Relaxed structures from a DFT study of an Al vacancy near the interface of Al2O3 on Al0.25Ga0.75N(0001)

They can include metastable forms and reference structures, such as a clean host or a free molecule. Learned potentials proposed many of the starting structures, and made any amorphous part.

A periodic cell (Al141Ga112H8N150O158, charge +3), relaxed in HSE06:
569
Lattice="11.037 11.47 0 -11.92 11.47 0 -0.3357 -0.4538 23.5157" pbc="T T T"
N 2.527 4.033 0.042
N 3.044 12.364 0.013
N -0.544 4.804 0.102
N -3.649 5.508 0.079
N 0.801 10.098 0.059
N 5.124 14.661 0.056
N 2.083 15.479 0.119
N -0.969 16.274 0.112
N -4.073 16.981 0.062
N 0.379 21.594 0.12
N 0.349 1.687 0.174
N 4.711 6.305 0.195
N -4.572 8.606 0.199
N 6.92 8.605 0.184
N 3.942 9.338 0.245
N -0.086 13.16 0.197
Ga -9.711 13.667 0.163
N -3.197 13.877 0.15
N 8.278 13.878 0.157
N 4.252 17.783 0.226
N 1.73 7.091 0.271
N -1.447 7.851 0.324
N -7.568 9.381 0.321
N -2.361 10.927 0.323
N 9.111 10.935 0.333
N -5.369 11.622 0.275
N 6.085 11.644 0.316
N 1.292 18.566 0.296
N -1.874 19.328 0.331
Ga -1.024 3.033 0.721
Ga 1.204 5.273 0.739
Ga 2.561 10.635 0.748
Al 4.719 12.94 0.722
Al -6.685 12.952 0.733
Ga 1.737 13.657 0.717
Ga -1.443 14.482 0.743
Ga -4.561 15.201 0.676
Ga 6.886 15.205 0.674
Ga -7.586 15.945 0.703
Ga -1.925 6.018 0.797
Ga -4.953 6.778 0.783
Al 3.484 7.589 0.829
Ga 0.343 8.371 0.836
Al 5.656 9.845 0.849
Ga -8.915 10.704 0.798
Ga -0.523 11.349 0.798
Ga 3.866 15.947 0.767
Ga 0.777 16.727 0.802
Ga -2.344 17.473 0.797
Ga -5.375 18.244 0.761
Ga -0.086 19.823 0.848
Ga -0.982 22.801 0.801
Ga -2.819 9.108 0.892
Ga 8.66 9.093 0.885
Al -5.813 9.859 0.873
Al -3.637 12.193 0.874
Al 7.824 12.198 0.87
Al 3.034 19.066 0.871
N -6.566 12.917 2.567
N -0.966 2.978 2.692
N 4.329 4.494 2.683
N 1.219 5.314 2.722
N -4.968 6.811 2.744
N 6.53 6.807 2.722
N 3.392 7.56 2.725
N 5.653 9.894 2.741
N 2.549 10.671 2.714
N -0.522 11.373 2.743
N 4.718 12.872 2.672
N 1.707 13.645 2.697
N -1.402 14.445 2.7
N -4.504 15.229 2.678
N 6.935 15.213 2.683
N 3.858 15.978 2.73
N -1.872 6.01 2.76
N 0.377 8.32 2.781
N -2.76 9.09 2.812
N 8.711 9.075 2.808
N -5.83 9.906 2.763
N 10.91 11.346 2.757
N -3.641 12.141 2.758
N 7.782 12.16 2.757
N 0.795 16.782 2.76
N -2.302 17.487 2.756
N 2.939 19.079 2.761
N -0.055 19.774 2.797
N -8.972 10.825 2.944
Ga 4.784 6.324 3.332
Ga 3.86 9.379 3.339
Al -5.415 11.695 3.288
Al 6.03 11.657 3.335
Al 2.989 12.405 3.332
Ga -0.079 13.17 3.347
Ga -3.186 13.946 3.326
Ga -6.264 14.615 3.257
Ga 5.169 14.672 3.316
Ga 2.097 15.445 3.344
Ga -4.079 16.978 3.343
Ga 2.645 4.334 3.432
Ga -0.55 4.764 3.389
Ga -3.662 5.515 3.356
Al 1.665 7.1 3.358
Ga -1.422 7.812 3.375
Ga -4.524 8.587 3.406
Ga 6.933 8.58 3.4
Ga -7.564 9.368 3.417
Ga 0.808 10.129 3.39
Ga 9.071 10.85 3.401
Ga -2.3 10.888 3.38
Ga 8.213 13.959 3.356
Ga -0.971 16.213 3.376
Ga 4.304 17.76 3.356
Al 1.237 18.507 3.39
Ga -1.875 19.255 3.385
Ga -0.015 1.586 3.488
Ga 0.24 21.522 3.47
N -9.073 12.04 3.61
N -8.902 12.083 4.868
N -5.385 11.621 5.221
N 6.069 11.642 5.235
N -6.273 14.694 5.246
N 0.247 1.697 5.338
N -2.712 2.47 5.306
N 2.544 3.948 5.266
N -0.556 4.693 5.337
N -3.671 5.537 5.309
N -6.684 6.295 5.312
N 4.785 6.296 5.291
N 1.662 7.013 5.254
N -1.443 7.826 5.326
N 6.973 8.554 5.349
N -7.621 9.333 5.338
N 3.834 9.375 5.29
N 0.828 10.113 5.336
N -2.29 10.82 5.338
N 9.146 10.826 5.346
N 2.957 12.358 5.25
N -0.132 13.182 5.308
N -3.14 13.938 5.301
N 5.196 14.675 5.274
N 2.096 15.436 5.297
N -1.001 16.169 5.338
N -4.115 17.019 5.301
N 1.214 18.489 5.286
N -1.911 19.29 5.333
N -4.488 8.555 5.358
N 0.312 21.532 5.378
Ga 2.026 2.197 5.884
Ga 4.349 4.503 5.907
Ga -1.889 6.03 5.926
Al -4.951 6.797 5.913
Al 6.525 6.801 5.909
Ga 3.425 7.579 5.911
Ga 0.342 8.325 5.935
Al -2.739 9.075 5.932
Al 8.711 9.064 5.943
Ga -5.829 9.845 5.937
Ga 5.62 9.864 5.915
Al -8.98 10.436 5.94
Al 2.549 10.625 5.922
Ga -3.578 12.134 5.917
Ga 7.815 12.144 5.938
Ga 4.721 12.893 5.901
Ga 1.651 13.652 5.946
Al -1.413 14.418 5.943
Ga -4.466 15.224 5.907
Ga 6.95 15.205 5.924
Ga 3.87 15.958 5.895
Ga -2.323 17.478 5.928
Ga 2.987 18.989 5.94
Al -1.029 2.978 5.984
Ga 1.189 5.267 5.973
Ga 10.896 11.33 6.024
Ga -0.519 11.381 5.962
Ga -6.435 12.973 5.96
Ga 0.774 16.697 5.958
Ga -0.135 19.72 5.973
N 2.063 2.2 7.838
N 4.264 4.484 7.822
N -4.947 6.798 7.797
N 6.526 6.795 7.792
N -2.724 9.089 7.825
N 8.747 9.088 7.832
N -8.921 10.593 7.799
N 2.565 10.598 7.82
N -6.767 12.904 7.818
N 4.715 12.908 7.849
N 3.825 15.956 7.832
N -0.069 -0.067 7.942
N -0.986 2.897 7.867
N -4.043 3.692 7.869
N 1.25 5.208 7.917
N -1.861 6.002 7.86
N -8.053 7.607 7.88
N 3.43 7.611 7.857
N 0.35 8.302 7.878
N -5.892 9.866 7.869
N 5.581 9.868 7.857
N -0.498 11.409 7.917
N -3.639 12.166 7.872
N 7.838 12.168 7.886
N 1.614 13.689 7.921
N -1.426 14.365 7.853
N -4.49 15.159 7.857
N 0.804 16.683 7.929
N -2.309 17.47 7.865
N -0.102 19.765 7.905
Ga -6.718 6.282 8.426
Ga 4.755 6.299 8.421
Ga -4.509 8.601 8.448
Ga 6.951 8.61 8.446
Ga 5.18 14.695 8.445
Al 0.32 1.677 8.546
Al -2.743 2.439 8.476
Al 2.57 3.955 8.469
Ga -0.581 4.716 8.523
Ga -3.64 5.515 8.474
Ga 1.68 7.05 8.512
Ga -1.419 7.786 8.509
Al -7.617 9.357 8.476
Al 3.853 9.373 8.468
Ga 0.811 10.086 8.538
Ga -2.277 10.874 8.504
Ga 9.171 10.872 8.526
Ga -5.403 11.634 8.518
Ga 6.047 11.655 8.509
Ga -8.534 12.371 8.495
Ga 2.95 12.384 8.512
Al -0.112 13.151 8.546
Al -3.169 13.909 8.461
Ga -6.291 14.715 8.453
Al 2.128 15.428 8.486
Ga -1.017 16.175 8.513
Ga -4.084 16.987 8.476
Ga 1.234 18.5 8.529
Ga -1.877 19.247 8.527
Ga -10.684 10.069 8.56
N -2.702 2.461 10.349
N -6.708 6.271 10.339
N 4.766 6.266 10.332
N -3.147 13.93 10.341
N 2.649 3.96 10.369
N -3.665 5.529 10.416
N -1.415 7.752 10.45
N -4.538 8.691 10.373
N 6.935 8.69 10.374
N -7.628 9.409 10.361
N 3.852 9.404 10.361
N -2.265 10.877 10.445
N -8.555 12.356 10.449
N -6.319 14.729 10.369
N 5.162 14.733 10.376
N 2.21 15.442 10.393
N -4.114 16.997 10.418
N 0.309 1.677 10.482
N -0.6 4.692 10.477
N 1.696 7.017 10.474
N -10.628 10.035 10.507
N 0.85 10.034 10.498
N 9.211 10.877 10.46
N -5.465 11.672 10.457
N 6.017 11.669 10.463
N 2.925 12.354 10.477
N -0.14 13.144 10.493
N -1.048 16.161 10.479
N 1.251 18.489 10.491
N -1.864 19.222 10.464
Ga -4.076 3.711 10.924
Ga 1.237 5.192 10.893
Ga -4.513 15.177 10.924
Ga 0.791 16.657 10.902
Al -1.022 2.926 11.048
Al 4.379 4.552 10.989
Ga -4.973 6.857 10.968
Ga 6.501 6.858 10.97
Ga -7.983 7.587 10.979
Ga 3.495 7.592 10.975
Ga -2.728 9.1 11.006
Ga 8.741 9.099 11.015
Al -5.884 9.897 10.988
Al 5.589 9.902 10.991
Ga -6.8 12.975 11.031
Ga 4.678 12.978 11.032
Al -1.463 14.394 11.047
Al 3.941 16.023 10.993
Ga 2.082 2.221 11.076
Ga 0.341 8.248 11.148
Al -8.924 10.594 11.113
Al 2.552 10.594 11.111
Ga -3.636 12.149 11.063
Ga 7.831 12.153 11.072
Ga 1.642 13.691 11.07
Ga -1.941 6.008 11.178
Ga -11.982 11.278 11.195
Ga -0.499 11.279 11.186
Ga -2.385 17.47 11.184
Ga -0.105 19.711 11.16
H -3.624 12.159 12.6
H 7.868 12.175 12.61
O 1.173 4.987 12.716
O -4.865 7.347 12.724
O 6.607 7.35 12.727
O -6.14 9.905 12.722
O 5.329 9.907 12.727
O -4.587 14.825 12.749
O 6.897 14.831 12.749
O -7.183 16.223 12.749
O 0.709 16.455 12.727
O -7.59 7.478 12.774
O 3.886 7.474 12.77
O -2.396 8.951 12.821
O -7.191 13.491 12.835
O 4.297 13.49 12.843
O 4.301 16.229 12.752
O -2.843 20.429 12.83
O -1.07 2.973 12.867
O -8.877 10.801 12.9
O 2.591 10.783 12.903
O -1.517 14.444 12.87
O 1.874 2.424 12.985
O -2.468 6.106 13.005
O 0.246 7.866 13.042
O -0.237 10.724 12.986
O 1.436 13.892 12.989
O -2.917 17.58 13.011
O -0.674 22.202 12.993
O -0.201 19.341 13.052
Al -3.308 7.643 13.562
Al -6.228 14.845 13.631
Al 5.252 14.849 13.629
Al -3.756 19.117 13.566
Al 0.504 3.574 13.675
Al -6.143 8.291 13.694
Al 5.327 8.298 13.698
Al 0.071 15.023 13.67
Al -2.722 2.846 13.755
Al 4.005 6.038 13.797
Al 0.848 6.369 13.785
Al -7.303 10.734 13.828
Al 4.162 10.739 13.836
Al -3.163 14.322 13.758
Al 3.561 17.507 13.8
Al 0.399 17.837 13.793
Al -0.891 9.191 13.949
Al -8.599 13.627 13.985
Al 2.886 13.628 13.983
Al -1.337 20.662 13.957
Al 1.144 11.149 14.188
Al -10.333 11.154 14.198
O -0.355 5.336 14.582
O 2.422 6.162 14.647
O -3.22 12.747 14.616
O 8.264 12.747 14.628
O -0.807 16.831 14.606
O 1.977 17.637 14.649
Al -2.137 5.699 14.793
O -4.499 8.56 14.751
O 6.974 8.564 14.755
O -6.368 11.876 14.806
O 5.115 11.869 14.814
O -7.764 14.987 14.847
O 3.717 14.993 14.843
Al -2.584 17.177 14.802
O -6.363 6.781 14.913
O 5.112 6.778 14.916
O -7.223 9.306 14.858
O 4.247 9.307 14.864
O -1.87 7.593 14.985
O 2.674 12.146 14.985
O -8.813 12.156 14.998
O -2.32 19.074 14.99
O 0.455 0.792 15.089
O -2.442 3.951 15.054
O 0.75 9.639 15.117
O -1.989 10.192 15.114
O 9.49 10.197 15.122
O 0.011 12.266 15.069
O -5.219 14.381 15.084
O 6.266 14.38 15.078
O -2.893 15.429 15.057
O 0.315 21.113 15.12
Al -1.743 11.915 15.26
Al 9.737 11.918 15.274
O 0.851 3.348 15.405
Al -4.863 12.55 15.43
Al 6.614 12.553 15.432
O 0.406 14.823 15.402
O -3.944 5.851 15.527
O -4.391 17.326 15.541
Al -3.459 9.541 15.836
Al 8.016 9.547 15.839
Al -4.955 7.237 16.004
Al 6.519 7.244 16.009
Al -3.97 4.139 16.178
Al -4.414 15.61 16.185
Al -0.112 4.743 16.326
Al -7.393 12.221 16.347
Al 4.084 12.225 16.349
Al -0.553 16.216 16.333
Al 2.364 6.351 16.413
O -4.197 11.01 16.398
O 7.283 11.015 16.41
Al 1.924 17.816 16.419
Al -7.439 9.021 16.543
Al 0.561 1.938 16.567
Al 4.035 9.035 16.553
Al 0.112 13.405 16.557
Al -7.563 15.323 16.588
Al 3.914 15.329 16.584
O -8.954 8.099 16.727
O 2.525 8.099 16.733
O -1.154 1.295 16.793
O -1.72 5.683 16.814
O 0.744 6.152 16.847
Al 0.993 9.102 16.766
O -1.603 12.763 16.777
O -2.167 17.17 16.831
Al 0.56 20.573 16.769
Al -1.827 7.465 16.904
O 0.31 17.614 16.875
Al -2.268 18.95 16.907
O -3.482 8.171 16.977
O -5.763 12.798 17.03
O 5.718 12.811 17.03
O -3.922 19.654 16.985
O -8.098 13.732 17.145
O 3.38 13.734 17.129
O -6.158 7.947 17.218
O 5.318 7.957 17.22
O -5.992 15.881 17.235
O 5.494 15.889 17.222
O 3.251 5.094 17.301
O -0.668 8.77 17.3
O -7.521 10.654 17.288
O 3.959 10.665 17.299
O 2.835 16.583 17.293
O -1.101 20.25 17.3
O -0.18 3.425 17.568
O -0.646 14.89 17.557
O -2.984 3.707 17.672
O -3.428 15.18 17.671
Al -4.744 11.751 17.921
Al 6.719 11.759 17.925
Al -2.307 13.861 17.949
Al -1.877 2.383 17.958
O -10.392 12.833 18.043
O 1.075 12.815 18.006
O -9.906 9.811 18.362
O 1.563 9.81 18.355
Al -2.403 5.25 18.559
O -3.428 12.575 18.643
Al -2.834 16.719 18.557
O 8.043 12.569 18.655
Al -8.653 13.702 18.816
Al 2.805 13.707 18.798
O -1.759 7.092 18.857
Al -6.414 7.582 18.934
Al 5.074 7.603 18.939
O -2.179 18.608 18.874
Al -1.189 9.235 18.961
Al 5.44 16.021 19.035
Al -1.634 20.673 18.97
O -5.566 10.694 19.074
O 5.903 10.711 19.088
Al -10.405 11.382 19.095
Al 1.083 11.393 19.097
Al -6.028 16.025 19.052
Al 2.935 5.258 19.216
O -2.789 10.017 19.222
Al -7.375 10.546 19.179
Al 4.083 10.579 19.209
O -0.631 10.941 19.174
O 1.662 15.071 19.225
Al 2.484 16.697 19.245
O -1.072 22.398 19.181
Al 0.26 3.356 19.341
O 2.117 3.598 19.329
O 4.657 5.937 19.287
O 1.671 6.573 19.338
O -7.74 8.726 19.258
O 3.74 8.739 19.269
O 8.698 10.021 19.256
Al -0.167 14.839 19.337
O 4.205 17.395 19.311
O 1.243 18.045 19.367
O -0.936 2.062 19.485
O -0.849 4.834 19.532
Al 1.938 8.377 19.516
O -8.494 11.986 19.482
O 2.953 12.002 19.472
O -1.372 13.545 19.483
O 4.34 14.674 19.529
O -1.278 16.323 19.511
Al 1.507 19.842 19.534
O -3.964 5.121 19.578
Al -2.074 11.873 19.564
Al 9.401 11.858 19.566
O -7.144 14.675 19.553
O -4.388 16.604 19.573
Al -0.194 6.586 19.689
Al -4.365 9.595 19.723
Al 7.109 9.616 19.727
Al -0.619 18.052 19.697
O -5.008 8.015 19.828
O 6.496 8.026 19.813
O 0.108 8.437 19.949
O -0.317 19.919 19.974
O -10.327 11.136 21.024
O 1.139 11.126 21.015
O 0.509 3.51 21.233
O 3.046 5.117 21.155
O -7.469 10.509 21.186
O 3.98 10.541 21.19
O -5.199 13.485 21.209
O 6.25 13.47 21.239
O 0.099 14.997 21.221
O 2.591 16.521 21.183
O 2.039 8.587 21.34
O -2.631 12.004 21.29
O 8.858 12.012 21.306
O -9.433 8.601 21.369
Al -8.687 11.823 21.442
O -8.553 13.665 21.433
O 2.959 13.68 21.434
Al -6.674 14.346 21.422
Al 4.763 14.337 21.399
O -6.125 16.174 21.414
O 5.331 16.159 21.447
O -2.575 3.772 21.483
Al -3.916 5.056 21.506
O -0.673 6.301 21.459
O -4.243 9.674 21.496
O 7.234 9.687 21.503
Al 2.736 11.853 21.538
O -2.989 15.249 21.479
Al -4.324 16.529 21.499
O -1.096 17.769 21.466
Al 2.239 3.613 21.563
O -3.478 6.848 21.616
O -6.679 7.576 21.644
O 4.827 7.581 21.601
O -1.457 9.202 21.629
Al 0.468 9.524 21.619
O -3.897 18.329 21.609
Al 0.037 20.996 21.629
Al -0.921 4.482 21.668
Al 6.626 8.004 21.747
Al 1.791 15.031 21.744
Al -1.329 15.943 21.701
O -1.873 20.685 21.67
Al 4.481 5.844 21.837
Al -4.871 8.002 21.762
Al -3.586 13.516 21.765
Al 7.869 13.515 21.763
Al -7.82 8.936 21.941
Al 3.661 8.935 21.887
Al 4.008 17.293 21.866
Al -1.866 7.471 22.009
Al -2.734 10.401 22.018
Al 8.745 10.401 22.018
Al -2.285 18.937 22.014
H -0.15 1.161 22.68
H -0.428 12.686 22.693
H 1.37 6.683 22.767
H -5.654 11.107 22.771
H 5.771 11.173 22.807
H 0.935 18.13 22.791
N -8.731 11.906 23.5
N -6.675 14.221 23.506
